formula  case  method  remark  result
low-density amorphous InGaZnO₄ (4.75 g/cm³)  O atom (bonded to 2 In and 2 Zn; to 1 In and 3 Zn without the defect; 3.02 Å from the defect) at interstitial H (charge -1; as H on metal; nearest metals Zn at 1.6 Å, Zn at 1.7 Å, Ga at 3.7 Å, In at 3.8 Å and Zn at 3.9 Å)  DFT (r2SCAN)  not checked against measurements; a learned potential made the glass; usually not the lowest form at this charge; includes a lasting rearrangement of the glass; without the cell's charged background, about 0.2 eV higher per unit of positive charge; with the core hole its sign may differ  O 1s BE shift (initial state only) vs. mean O BE of the defect-free film 0.13 eV; O 1s binding energy shift in the initial-state approximation, relative to the same atom without the defect 0.23 eV
SiO₂ glass of ordinary density modelled by the bond-switching method  one Ar atom, site of lowest insertion energy in one supercell, nearest atom of the unperturbed glass 3.2 Å from its center, tightest contact Ar–O 3.22 Å  r2SCAN on r2SCAN+rVV10 geometries  not checked against measurements; the glass is a bond-switching model  solution energy E_sol (gas-phase reference, negative = bound) -0.07 eV